Crystal & Symmetry & System & Method & Result \\
\hline
cubic Kr & Im-3m & - & PET-MAD-S 1.6+D3(BJ) (machine-learned potential) & V/N 48.4 A^3/atom \\
tetragonal BiLa₂As & P4/mmm & at 0.5 GPa & GGA-PBEsol & V/N 31.6 A^3/atom \\
tetragonal ScLaCd₆ & P4/mmm & - & M06-SX & calculated Eg 0.00 eV \\
tetragonal InAg₂Ca₃ & P4/mmm & - & rMS-RPBEl & V/N 27.5 A^3/atom \\